Calculated properties

Compound  Theory  Interface energy [J/m²]
Cr on ZnS(110)  r2SCAN meta-GGA  1.71
TiC on BAs(110)  r2SCAN meta-GGA  0.955
PtGe2 on InAs(001)  r2SCAN meta-GGA  0.618
K on ZnS(110)  r2SCAN meta-GGA  -1.82